bare Pt(111) versus amorphous SiO2 with 4.1 OH per nm², initial uptake of (benzene)(1,3-cyclohexadiene)ruthenium with no inhibitor, precursor at 10 Pa
functional: transition-state theory on r2SCAN+rVV10 (no better than guessing on published processes)
remark: this method missed its lab check on sticking probabilities; first steps on ideal surfaces, not a film's selectivity; one patch of a glass that a learned potential made; the limits are for a further step that takes 1 s or no time; the slab has a lower form; this approach missed its lab check on selectivity; uptake on SiO2 may be too low
lower bound on the uptake rate on Pt(111) relative to that on SiO2 at 150 °C, as log10: 1.6
lower bound on the uptake rate on Pt(111) relative to that on SiO2 at 250 °C, as log10: 2.3
lower bound on the uptake rate on Pt(111) relative to that on SiO2 at 350 °C, as log10: 2.8
upper bound for the uptake rate on Pt(111) relative to that on SiO2, as log10, at 150 °C: 4.2
upper bound for the uptake rate on Pt(111) relative to that on SiO2, as log10, at 250 °C: 7.1
upper bound for the uptake rate on Pt(111) relative to that on SiO2, as log10, at 350 °C: 9.0